crystal; space group; case; theory; remark; result
Hf0.5Zr0.5O2 + 6.25 at.% Ge (cation basis), orthorhombic Pbca, antipolar; -; lattice-matched to the polar phase's (111) plane under +1% biaxial strain, own minimum-energy orientation, cation disorder from a single Hf15Zr15Ge2O64 SQS; r²SCAN+rVV10; not checked against measurements; theoretical energy gap (counting any defect levels) 3.81 eV
anatase polymorph of TiO2 with 1 O-site vacancy and substitution of 2 Ti by B per 16 formula units; -; lowest in energy of the arrangements tried, relaxed to σij = 0, P-1 space group, indexed on the ideal anatase cell with a ≤ b; r²SCAN+rVV10; not checked against measurements; "lattice constant a 3.762 Å; length of lattice vector b 3.798 Å; cell length c 9.621 Å; formula-unit volume 34.36 Å3; greatest deviation of any interaxial angle from 90° 0.9 degrees"
bare (0001) face of ruthenium; -; "bis(ethylcyclopentadienyl)ruthenium adsorbed on a full inhibitor layer of 1,2,4-triazole (bound by triazole → C2H3N3*; 3.8 per nm²), 1.57 nm² of surface per supercell"; r²SCAN+rVV10; not checked against measurements; adsorption energy of the intact molecule, negative when bound -0.89 eV
amorphous multicomponent oxide with In, Ga and Zn cations in a mole ratio of 5:1:6; -; "Zn atom (bonded to 3 O; to 5 O without the defect; 3.47 Å from the defect) at interstitial H (charge -1; as a hydroxyl; nearest metals Zn at 2.4 Å, Zn at 2.5 Å, In at 2.6 Å, In at 2.6 Å and In at 3.1 Å)"; HSE06 on r²SCAN geometries; "such values missed their lab check; a learned potential made the glass; it may ionize in a larger cell; metals trap two of the electrons, and in HSE06 such forms are almost never as stable as charge +1; includes a lasting rearrangement of the glass"; ⁶⁷Zn NMR quadrupolar coupling parameter C_Q 51.5 MHz
CH3C* → CH3* + C* on Si-terminated Mo5Si3(110); -; -; RPBE//rev-vdW-DF2; not checked against measurements; ΔrE for separately adsorbed species 0.99 eV
CH3NCNCH3 adsorbed on Si-terminated CoSi2(111); -; -; detailed balance with unit sticking on RPBE//rev-vdW-DF2; the same calculation in rev-vdW-DF2 missed its lab check on binding energies; "base-10 logarithm of the desorption rate constant in s⁻¹ at 200 °C 5.8; base-10 logarithm of the desorption rate constant in s⁻¹ at 300 °C 8.1; base-10 logarithm of the desorption rate constant in s⁻¹ at 400 °C 9.6"
CH3CH(CH3)NCHCHNC(CH2)CH3* → CH3CH(CH3)NCHCNC(CH2)CH3* + H* step on the Ni-terminated δ-Ni2Si(100) slab (axes b < a < c); -; -; r²SCAN+rVV10//rev-vdW-DF2; not checked against measurements; ΔrE for separately adsorbed species 0.37 eV
N_O in a-InGaZnO4; -; charge state 0, bond lengths N–Zn 1.89 and 1.92 Å, N–In 2.09 Å; DFT-r2SCAN; a learned potential made the glass; Bader charge of that N -1.10 e
zinc-blende GaAs; #216; vanadium-on-Ga substitution, M_tot = 2 μ_B at q = 0, M_tot = 3 μ_B at q = -1; HISS; "from an extrapolated curve; such barriers missed their lab check, and real ones can be far lower"; "classical barrier for electron capture at charge state 0 (configuration-coordinate diagram) 0.26 eV; height of the crossing point above the initial-state minimum in the configuration coordinate diagram, hole capture at q = -1 1.13 eV"
gas-phase dissociative electron attachment e⁻ + Me2NNH2 → CH3NNH2⁻ + CH3; -; parent molecule: 1,1-dimethylhydrazine; CCSD(T)//ωB97X-D3(BJ); not checked against measurements; thermodynamic threshold (T = 0 K) 2.78 eV
3C-GaP; -; N–vacancy defect pair (N_P–V_P), lowest-energy structure taken separately for each charge; DFT-r2SCAN; not checked against measurements; "lowest eigenvalue of the elastic dipole tensor in charge state +3, with the Fermi level at the VBM (positive for lattice expansion) -2.7 eV; second-largest principal value of the elastic dipole tensor Pij at q = +3 with the Fermi level at the valence band edge (positive sign for expansion) -1.3 eV; elastic dipole tensor, max. principal value (q = +3, EF at VBM, > 0 for expansion) 3.6 eV"
the gas-phase dissociation Mo(CO)(NH3)⁺ → Mo(NH3)⁺ + CO; -; -; ωB97M-V//ωB97X-D3(BJ); not checked against measurements; dissociation energy at 0 K 1.20 eV
first transition state in the aqueous cleavage of the Si-O bond of Si(CH2SiH3)(OH)2-OSiH3 (a cluster model of a low-k film or a silane's monolayer) by acid hydrolysis with H3O⁺; -; "3 further explicit waters, etchant at 1 mol/L, associative path; at this point: Si-O forms and H transfer"; ωB97M-V/SMD//B3LYP-D4; -; "Wiberg bond index (WBI) for the Si-O bond to the departing group 0.46; IAO-derived charge of the silicon center 1.77 e; leaving O atom charge (IAO) -0.89 e; WBI(Si–O, forming) 0.33"
an O vacancy with added H near the interface of amorphous Al2O3 on amorphous InGa3Zn2O8; -; 0.8 Å into the amorphous InGa3Zn2O8 from interface 2; DFT-HSE06; "one site in one model; a metastable level; the passivant doesn't stay bonded at the defect; includes a wider rearrangement of the stack; this method missed its lab check"; (+2/+1) charge transition level above the VBM of amorphous InGa3Zn2O8 1.61 eV
bare TiN(100); -; "reaction MoF6 → MoF5* + F* at a full inhibitor layer of aniline (bound by aniline → C6H6N* + ½ H2; 4.5 per nm²), less one molecule per cell,, 1.78 nm² cell"; rev-vdW-DF2//r²SCAN+rVV10; not checked against measurements; ΔEr for forming the adsorbed products from the non-interacting reactants -4.85 eV
gaseous tris(trimethylsilyl)antimony (Sb(SiMe3)3); -; Sb atom (bonded to 3 Si), isolated-molecule calculation; r²SCAN ΔSCF on r²SCAN+rVV10 geometries; its lab check passed, but lacked some of these elements; "XPS chemical shift of Sb 3d5/2 vs. Sb bonded to 3 H in SbH3(g) -2.58 eV; Sb 3d5/2 initial-state shift vs. Sb bound to 3 H in SbH3(g) -1.26 eV; final-state component ΔE_final of the Sb 3d5/2 shift from Sb bonded to 3 H in SbH3 gas -1.32 eV"